Calculated properties

1. rhombohedral La2CuFeO6 [R-3]: r2SCAN+U theoretical density 6.94 g/cc, energy relative to the most stable decomposition products -4 meV/atom
2. ScMn3Si [P4/nmm]: r2SCAN theoretical density 5.03 g/cc, energy relative to the most stable decomposition products 44 meV/atom, atomisation energy per atom 4.04 eV/atom, DOS(EF) 0.60 per eV per atom
3. triclinic In4WO5 [P-1]: r2SCAN theoretical density 6.61 g/cc, energy relative to the most stable decomposition products 78 meV/atom, atomisation energy per atom 4.66 eV/atom
4. CuFeVSe4 [Imma]: r2SCAN+rVV10 theoretical density 5.95 g/cc, energy relative to the most stable decomposition products 49 meV/atom, atomisation energy per atom 4.08 eV/atom, DOS(EF) 0.36 per eV per atom
5. tetragonal Ta3Si2 [P4/mbm], spin-restricted: r2SCAN theoretical density 12.74 g/cc, atomisation energy per atom 7.25 eV/atom, DOS(EF) 0.571 per eV per atom
6. CoPdSb2 [P-3m1]: r2SCAN+rVV10 theoretical density 9.29 g/cc, energy relative to the most stable decomposition products 32 meV/atom, atomisation energy per atom 3.99 eV/atom, DOS(EF) 0.47 per eV per atom
7. monoclinic ZrNb2O5 [C2/m]: r2SCAN theoretical density 5.81 g/cc, energy relative to the most stable decomposition products 204 meV/atom, atomisation energy per atom 6.91 eV/atom
8. trigonal Mn4Fe3Sb3 [P-3m1]: r2SCAN+rVV10 theoretical density 7.18 g/cc, energy relative to the most stable decomposition products 111 meV/atom, atomisation energy per atom 3.74 eV/atom, DOS(EF) 0.60 per eV per atom
9. CrB-type SrSi [Cmcm], spin-restricted: r2SCAN theoretical density 3.47 g/cc, atomisation energy per atom 3.78 eV/atom, DOS(EF) 0.278 per eV per atom [measured: SrSi (CrB type (CaSi isotype), Cmcm): density 3.39 g/cm³ (single crystal)]
10. CrGa4Ge [C2/m]: r2SCAN theoretical density 6.00 g/cc, energy relative to the most stable decomposition products 53 meV/atom, atomisation energy per atom 3.15 eV/atom, DOS(EF) 0.13 per eV per atom
11. tetragonal W4Si3 [I4/mcm]: r2SCAN theoretical density 13.78 g/cc, energy relative to the most stable decomposition products 268 meV/atom, atomisation energy per atom 6.49 eV/atom, DOS(EF) 0.54 per eV per atom
12. ThSb [Fm-3m]: r2SCAN+rVV10 theoretical density 9.18 g/cc, atomisation energy per atom 5.66 eV/atom, DOS(EF) 0.73 per eV per atom
13. monoclinic CuP2 [P21/c]: r2SCAN+rVV10 theoretical density 4.39 g/cc, energy relative to the most stable decomposition products -27 meV/atom, atomisation energy per atom 3.91 eV/atom [measured: density 4.2 g/cm³]
14. trigonal In2C [P-3]: r2SCAN theoretical density 6.27 g/cc, atomisation energy per atom 4.10 eV/atom, DOS(EF) 0.29 per eV per atom
15. triclinic Ge2B2O7 [P-1]: r2SCAN theoretical density 4.67 g/cc, atomisation energy per atom 5.68 eV/atom
16. In2V2Te5 [Cmcm]: r2SCAN+rVV10 theoretical density 6.57 g/cc, energy relative to the most stable decomposition products 84 meV/atom, atomisation energy per atom 3.51 eV/atom, DOS(EF) 0.33 per eV per atom
17. monoclinic Ni3HfO5 [Pc]: r2SCAN+U theoretical density 7.79 g/cc, energy relative to the most stable decomposition products 35 meV/atom
18. monoclinic MnPd2Pt2 [C2/m]: r2SCAN theoretical density 14.58 g/cc, energy relative to the most stable decomposition products 42 meV/atom, atomisation energy per atom 4.90 eV/atom, DOS(EF) 0.85 per eV per atom
19. tetragonal BaMg2In2N4 [I41/a]: r2SCAN theoretical density 5.66 g/cc, energy relative to the most stable decomposition products 25 meV/atom, atomisation energy per atom 3.85 eV/atom
20. cubic CoZn2Si [F-43m]: r2SCAN theoretical density 7.47 g/cc, energy relative to the most stable decomposition products 400 meV/atom, atomisation energy per atom 2.92 eV/atom, DOS(EF) 0.37 per eV per atom
21. tetragonal Mn2RhPt [I4/mmm]: r2SCAN theoretical density 11.92 g/cc, energy relative to the most stable decomposition products 2 meV/atom, atomisation energy per atom 4.99 eV/atom, DOS(EF) 1.01 per eV per atom
22. ZrV2O5 [Cmcm]: r2SCAN+U+rVV10 theoretical density 4.61 g/cc, energy relative to the most stable decomposition products 67 meV/atom
23. BiPoONF2 [Pmm2]: r2SCAN theoretical density 8.94 g/cc, energy relative to the most stable decomposition products 363 meV/atom, atomisation energy per atom 3.45 eV/atom
24. hexagonal Ca2HfMnC2N2 [P63/mmc]: r2SCAN theoretical density 5.99 g/cc, energy relative to the most stable decomposition products 61 meV/atom, atomisation energy per atom 5.77 eV/atom, DOS(EF) 0.10 per eV per atom
25. orthorhombic Cs2HgPb [Cmcm]: r2SCAN theoretical density 5.70 g/cc, energy relative to the most stable decomposition products 10 meV/atom, atomisation energy per atom 1.48 eV/atom
26. monoclinic BaGeO2(SO4) [P21]: r2SCAN+rVV10 theoretical density 4.59 g/cc, energy relative to the most stable decomposition products 80 meV/atom, atomisation energy per atom 5.17 eV/atom
27. Nb3SbH [P42/mmc]: r2SCAN theoretical density 8.72 g/cc, atomisation energy per atom 5.16 eV/atom, DOS(EF) 0.394 per eV per atom
28. orthorhombic MnAlSi [Pnma]: r2SCAN theoretical density 5.15 g/cc, energy relative to the most stable decomposition products 61 meV/atom, atomisation energy per atom 4.09 eV/atom
29. trigonal SnB6Se8 [P-3m1]: r2SCAN+rVV10 theoretical density 4.99 g/cc, atomisation energy per atom 4.43 eV/atom
30. chalcopyrite CdSiAs2 [I-42d]: r2SCAN theoretical density 5.04 g/cc, energy relative to the most stable decomposition products -48 meV/atom, atomisation energy per atom 3.07 eV/atom [measured: density 5.117 g/cm³ (chalcopyrite, X-ray)]
31. orthorhombic MnGa2Si3 [Cmcm]: r2SCAN theoretical density 5.36 g/cc, energy relative to the most stable decomposition products 353 meV/atom, atomisation energy per atom 3.58 eV/atom, DOS(EF) 0.25 per eV per atom
32. monoclinic ZrSnGe [C2/m]: PBEsol theoretical density 7.61 g/cc, DOS(EF) 0.33 per eV per atom